Compound; Case; Theory; Remark; Transition level above valence band of 4H-SiC (+1/0) [eV]
interstitial H atom close to the interface between SiO2 and 4H-SiC(1-100); 2.9 Å into the 4H-SiC from interface 1, bonded to 1 C + 1 Si at charge +1, bonded to 3 Si at charge -1; TASK; "one site in one model; a metastable level in HSE06; the same calculation in HSE06 missed its lab check"; 2.28